We ran r2SCAN+U on Ba3CaMo2O9 in C2 and found that its rms vibrational amplitude of Ba in the a direction at 298 K is 0.087 angstrom, its RMS atomic displacement (Ba, b axis, 298 K) is 0.088 angstrom, its rms thermal displacement of Ba atoms parallel to c at 298 K is 0.089 angstrom, its rms vibrational amplitude of Ca in the a direction at 298 K is 0.067 angstrom, its RMS atomic displacement (Ca, b axis, 298 K) is 0.065 angstrom and its rms thermal displacement of Ca atoms parallel to c at 298 K is 0.065 angstrom. When TaP in I41md is calculated with r2SCAN, the rms thermal displacement of Ta atoms parallel to c at 298 K is 0.049 angstrom, the Ta RMS displacement ⊥ c at 298 K is 0.048 angstrom, the rms thermal displacement of P atoms parallel to c at 298 K is 0.057 angstrom and the P RMS displacement ⊥ c at 298 K is 0.056 angstrom. When LaCrAsO in P4/nmm is calculated with r2SCAN, the rms thermal displacement of La atoms parallel to c at 298 K is 0.079 angstrom, the La RMS displacement ⊥ c at 298 K is 0.071 angstrom, the rms thermal displacement of Cr atoms parallel to c at 298 K is 0.092 angstrom, the Cr RMS displacement ⊥ c at 298 K is 0.099 angstrom, the rms thermal displacement of As atoms parallel to c at 298 K is 0.098 angstrom and the As RMS displacement ⊥ c at 298 K is 0.093 angstrom. When MgB2C2 in Pnnm is calculated with r2SCAN, the rms vibrational amplitude of C in the a direction at 298 K is 0.052 angstrom, the RMS atomic displacement (C, b axis, 298 K) is 0.080 angstrom and the rms thermal displacement of C atoms parallel to c at 298 K is 0.050 angstrom. We ran r2SCAN+rVV10 on Ba3OTe2 in Pnma and found that its rms vibrational amplitude of Te in the a direction at 298 K is 0.122 angstrom, its RMS atomic displacement (Te, b axis, 298 K) is 0.111 angstrom and its rms thermal displacement of Te atoms parallel to c at 298 K is 0.116 angstrom. When LiMgN in Pnma is calculated with r2SCAN, the rms vibrational amplitude of N in the a direction at 298 K is 0.074 angstrom, the RMS atomic displacement (N, b axis, 298 K) is 0.069 angstrom and the rms thermal displacement of N atoms parallel to c at 298 K is 0.072 angstrom. When SrTi4O8 in P-1 is calculated with r2SCAN+U, the rms vibrational amplitude of O in the a direction at 298 K is 0.073 angstrom, the RMS atomic displacement (O, b axis, 298 K) is 0.074 angstrom and the rms thermal displacement of O atoms parallel to c at 298 K is 0.091 angstrom. We ran r2SCAN on BaSbF5 in Pbcm and found that its rms vibrational amplitude of Ba in the a direction at 298 K is 0.100 angstrom, its RMS atomic displacement (Ba, b axis, 298 K) is 0.101 angstrom, its rms thermal displacement of Ba atoms parallel to c at 298 K is 0.102 angstrom, its rms vibrational amplitude of Sb in the a direction at 298 K is 0.120 angstrom, its RMS atomic displacement (Sb, b axis, 298 K) is 0.120 angstrom and its rms thermal displacement of Sb atoms parallel to c at 298 K is 0.093 angstrom. We ran r2SCAN on Mg4TiN4 in P-1 and found that its rms vibrational amplitude of Mg in the a direction at 298 K is 0.073 angstrom, its RMS atomic displacement (Mg, b axis, 298 K) is 0.074 angstrom, its rms thermal displacement of Mg atoms parallel to c at 298 K is 0.072 angstrom, its rms vibrational amplitude of Ti in the a direction at 298 K is 0.055 angstrom, its RMS atomic displacement (Ti, b axis, 298 K) is 0.055 angstrom and its rms thermal displacement of Ti atoms parallel to c at 298 K is 0.056 angstrom. When Pb2PdBr6 in P21/c is calculated with r2SCAN+rVV10, the rms vibrational amplitude of Pb in the a direction at 298 K is 0.160 angstrom, the RMS atomic displacement (Pb, b axis, 298 K) is 0.162 angstrom, the rms thermal displacement of Pb atoms parallel to c at 298 K is 0.158 angstrom, the rms vibrational amplitude of Pd in the a direction at 298 K is 0.124 angstrom, the RMS atomic displacement (Pd, b axis, 298 K) is 0.122 angstrom and the rms thermal displacement of Pd atoms parallel to c at 298 K is 0.122 angstrom. When YF3 in P-3c1 is calculated with r2SCAN, the rms thermal displacement of Y atoms parallel to c at 298 K is 0.067 angstrom, the Y RMS displacement ⊥ c at 298 K is 0.073 angstrom, the rms thermal displacement of F atoms parallel to c at 298 K is 0.101 angstrom and the F RMS displacement ⊥ c at 298 K is 0.102 angstrom. When Ca2V3O8 in C2/m is calculated with r2SCAN+U, the rms vibrational amplitude of Ca in the a direction at 298 K is 0.074 angstrom, the RMS atomic displacement (Ca, b axis, 298 K) is 0.078 angstrom, the rms thermal displacement of Ca atoms parallel to c at 298 K is 0.085 angstrom, the rms vibrational amplitude of V in the a direction at 298 K is 0.075 angstrom, the RMS atomic displacement (V, b axis, 298 K) is 0.072 angstrom and the rms thermal displacement of V atoms parallel to c at 298 K is 0.065 angstrom. When Tm2Cu2In in P4/mbm is calculated with r2SCAN, the rms thermal displacement of Tm atoms parallel to c at 298 K is 0.085 angstrom, the Tm RMS displacement ⊥ c at 298 K is 0.092 angstrom, the rms thermal displacement of Cu atoms parallel to c at 298 K is 0.108 angstrom, the Cu RMS displacement ⊥ c at 298 K is 0.093 angstrom, the rms thermal displacement of In atoms parallel to c at 298 K is 0.117 angstrom and the In RMS displacement ⊥ c at 298 K is 0.088 angstrom. When Cu2FeAlO4 in P-3m1 is calculated with r2SCAN+U, the rms thermal displacement of Cu atoms parallel to c at 298 K is 0.058 angstrom, the Cu RMS displacement ⊥ c at 298 K is 0.112 angstrom, the rms thermal displacement of Fe atoms parallel to c at 298 K is 0.082 angstrom, the Fe RMS displacement ⊥ c at 298 K is 0.062 angstrom, the rms thermal displacement of Al atoms parallel to c at 298 K is 0.066 angstrom and the Al RMS displacement ⊥ c at 298 K is 0.060 angstrom. We ran r2SCAN on NiAs-type NiTe in P63/mmc and found that its rms thermal displacement of Ni atoms parallel to c at 298 K is 0.097 angstrom, its Ni RMS displacement ⊥ c at 298 K is 0.105 angstrom, its rms thermal displacement of Te atoms parallel to c at 298 K is 0.092 angstrom and its Te RMS displacement ⊥ c at 298 K is 0.080 angstrom. When W3O8 in Pbam is calculated with r2SCAN+U, the rms vibrational amplitude of W in the a direction at 298 K is 0.054 angstrom, the RMS atomic displacement (W, b axis, 298 K) is 0.061 angstrom, the rms thermal displacement of W atoms parallel to c at 298 K is 0.051 angstrom, the rms vibrational amplitude of O in the a direction at 298 K is 0.078 angstrom, the RMS atomic displacement (O, b axis, 298 K) is 0.084 angstrom and the rms thermal displacement of O atoms parallel to c at 298 K is 0.079 angstrom. We ran r2SCAN+rVV10 on AgCd2GaTe4 in I-42m and found that its rms thermal displacement of Te atoms parallel to c at 298 K is 0.132 angstrom and its Te RMS displacement ⊥ c at 298 K is 0.128 angstrom. When LiLaS2 in P21/c is calculated with r2SCAN, the rms vibrational amplitude of Li in the a direction at 298 K is 0.125 angstrom, the RMS atomic displacement (Li, b axis, 298 K) is 0.114 angstrom, the rms thermal displacement of Li atoms parallel to c at 298 K is 0.189 angstrom, the rms vibrational amplitude of La in the a direction at 298 K is 0.086 angstrom, the RMS atomic displacement (La, b axis, 298 K) is 0.082 angstrom and the rms thermal displacement of La atoms parallel to c at 298 K is 0.090 angstrom. We ran r2SCAN on rhombohedral LaGaO3 and found that its rms thermal displacement of La atoms parallel to c at 298 K is 0.075 angstrom, its La RMS displacement ⊥ c at 298 K is 0.070 angstrom, its rms thermal displacement of Ga atoms parallel to c at 298 K is 0.058 angstrom, its Ga RMS displacement ⊥ c at 298 K is 0.058 angstrom, its rms thermal displacement of O atoms parallel to c at 298 K is 0.096 angstrom and its O RMS displacement ⊥ c at 298 K is 0.084 angstrom. When Bi3InS6 in Cmc21 is calculated with r2SCAN+rVV10, the rms vibrational amplitude of S in the a direction at 298 K is 0.117 angstrom, the RMS atomic displacement (S, b axis, 298 K) is 0.111 angstrom and the rms thermal displacement of S atoms parallel to c at 298 K is 0.108 angstrom. When Sr2BN2Cl in Pnma is calculated with r2SCAN, the rms vibrational amplitude of Sr in the a direction at 298 K is 0.101 angstrom, the RMS atomic displacement (Sr, b axis, 298 K) is 0.095 angstrom, the rms thermal displacement of Sr atoms parallel to c at 298 K is 0.115 angstrom, the rms vibrational amplitude of B in the a direction at 298 K is 0.098 angstrom, the RMS atomic displacement (B, b axis, 298 K) is 0.102 angstrom and the rms thermal displacement of B atoms parallel to c at 298 K is 0.098 angstrom. When La3AgSiS7 in P63 is calculated with r2SCAN, the rms thermal displacement of S atoms parallel to c at 298 K is 0.092 angstrom and the S RMS displacement ⊥ c at 298 K is 0.093 angstrom. We ran r2SCAN+U on LaCrO3 in Pnma and found that its rms vibrational amplitude of O in the a direction at 298 K is 0.082 angstrom, its RMS atomic displacement (O, b axis, 298 K) is 0.078 angstrom and its rms thermal displacement of O atoms parallel to c at 298 K is 0.077 angstrom. When Ag2ScInSe4 in I-4 is calculated with r2SCAN+rVV10, the rms thermal displacement of Se atoms parallel to c at 298 K is 0.180 angstrom and the Se RMS displacement ⊥ c at 298 K is 0.167 angstrom.